Simulation summary

| compound | system | functional | remark | effective electron correlation energy, U_eff, of the defect in charge state +1 [eV] |
|---|---|---|---|---|
| Si on C's site near the interface of SiO2 on the polar faces of 4H-SiC (model 3) | 0.5 Å into the 4H-SiC from interface 2, the C face, (000-1), of 4H-SiC against SiO2, at a site bonded to 4 Si | TASK | one site in one model; includes a wider rearrangement of the stack; not converged with the cell's size; the same calculation in HSE06 missed its lab check | 1.54 |